formula	space group	case	theory	remark	result
TaWMoRu	F-43m, #216	(001) biaxial strain, ε = +3%	AM05	-	volume 15.9 Å³ per atom
La2FeGaO6	P4/mmm, #123	-	HSEsol	doubtful	largest spin moment on one atom 1.736 μB